| crystal | system | theory | remark | ²H QCC (C_Q) [MHz] | electric-field-gradient (EFG) asymmetry η |
|---|---|---|---|---|---|
| Ga-Zn-O in the amorphous phase (Ga:Zn at. ratio 2:1) | H atom (neighbours Ga at 1.62 Å (which has 4 O); nearest O at 2.58 and 2.63 Å) at an O vacancy holding one H (charge -1; as H on metal; the missing O was bonded to 3 Ga; nearest metals Ga at 1.8 Å, Ga at 2.4 Å, Ga at 2.5 Å, Ga at 2.6 Å and Zn at 3.0 Å) | HSE06 on r2SCAN geometries | such values missed their lab check, which had only other elements; a learned potential made the glass; metals trap two of the electrons, and in HSE06 such forms are almost never as stable as charge +1 | 0.061 | 0.12 |